formula	system	method	remark	result
adsorbate-free anatase TiO2(101)	etch step F2(g) → F (on 1 O) + F (on 1 Ti) (F2 breaking its F-F bond), 1.16 nm² cell	rev-vdW-DF2//r²SCAN+rVV10	not checked against measurements	E_act (adsorbed reactants → TS) 0.00 eV; transition-state energy relative to the separated reactants -0.22 eV; reverse activation energy 1.75 eV; overall activation energy (maximum energy increase from any state to any subsequent state) 0.00 eV
fully OH- and H-capped AlN(10-10), with one OH atop each uppermost Al and one H atop each uppermost N	etch step *NH + HF(g) → F (on 1 Al) + *NH-H (HF splitting its H-F bond), 0.93 nm² cell	rev-vdW-DF2//r²SCAN+rVV10	not checked against measurements; the surface is metastable, as it has a lower form	E(TS) − E(adsorbed state) 1.81 eV; transition-state energy relative to the separated reactants 1.09 eV; reverse activation energy 0.14 eV
NH2/NH-terminated β-Si3N4(0001) (6.0 and 6.0 nm⁻², respectively)	reaction N-ZrCl(NH2)2* + NH3 → N-Zr(NH2)3* + HCl (co-reactant's ligand exchange; following N-H* + ZrCl4 → N-ZrCl3* + HCl and then N-ZrCl3* + NH3 → N-ZrCl2(NH2)* + HCl and then N-ZrCl2(NH2)* + NH3 → N-ZrCl(NH2)2* + HCl; the grafted Zr is bonded to one N and three NH2 of the surface), 1.50 nm² cell	rev-vdW-DF2//r²SCAN+rVV10	r2SCAN+rVV10 missed its lab check on barriers	E_act (adsorbed reactants → TS) 0.77 eV; transition-state energy relative to the separated reactants 0.31 eV; reverse barrier, transition-state energy minus that of an intermediate 0.75 eV; effective barrier with desorption included (largest climb from any state to a later one along the reaction path) 2.09 eV
LaAlO3 with an amorphous structure	reaction Al-O + CH3OH → Al-OCH3 + H-O of one molecule with one Al-O bond, at the bond with the lowest transition state found	r²SCAN+rVV10	barely checked against measurements; a learned potential made the glass; probably about 0.2 eV too low, to judge by coupled cluster on molecules; the search is unsure in glasses with a metal; the molecule may have easier ways to react; the attacked bond doesn't fully break	E_act with respect to the molecule's most favorable state next to the bond 0.41 eV
fluorinated α-Al2O3(0001) with 15.3×10¹⁴ F/cm²	ligand transfer F* + Ga(NMe2)3 → NMe2* + GaF(NMe2)2, which hands NMe2 to a top Al atom (originally bonded to 3 O and 3 F), 1.37 nm² cell	r²SCAN+rVV10	this method missed its lab check on barriers; a surface atom is also pulled from its site; no saddle was found; the product has a lower form	E(TS) − E(adsorbed state) 3.47 eV; overall activation energy with desorption included, taken as the largest climb from any state to a later one 3.47 eV
pristine monoclinic WO3(001)	etch step CH2F2(g) → CH2F (on 1 O) + F (on 1 W) (CH2F2 breaking its C-F bond), 1.08 nm² cell	RPBE//r²SCAN+rVV10	not checked against measurements	E(TS) − E(adsorbed state) 1.62 eV; transition-state energy relative to the separated reactants 1.76 eV; reverse activation energy 1.33 eV; overall energy barrier (largest energy rise from any state to any later state) 1.76 eV
amorphous SiO2 with 1.4 × 10¹⁴ free OH groups/cm²	etch step (*O)Si(OH)3 + H2O(g) + H2O(g) → *OH + H2O(g) + Si(OH)4(g) (H2O breaking the last Si-O back bond, with a second H2O as the proton's relay; once the site has reacted with 2 H2O), at the Si that starts bonded to O at 1.62, O at 1.62, O at 1.63 and O at 1.64 Å, whose 1.64 Å bond breaks, 1.45 nm² cell	RPBE//r²SCAN+rVV10	r2SCAN+rVV10 missed its lab check on barriers; a higher saddle may lie on the way; one patch of a glass that a learned potential made; one site of one small amorphous model; the surface is metastable, as it has a lower form	E_act (adsorbed reactants → TS) 1.11 eV; transition-state energy relative to the separated reactants 0.79 eV; reverse barrier height measured from the adsorbed product state 0.86 eV; effective barrier (largest energy rise from an earlier to a later state along the pathway, including desorption) 1.11 eV
H-Si(110) surface with each top Si atom singly terminated	etch step (*Si)(*SiH)2SiI + HI(g) → (*Si)(*SiH)SiI2 + *SiH2 (HI breaking the Si-Si chain bond), 1.25 nm² cell	RPBE//r²SCAN+rVV10	r2SCAN+rVV10 missed its lab check on barriers; no saddle was found	E_act (adsorbed reactants → TS) 2.21 eV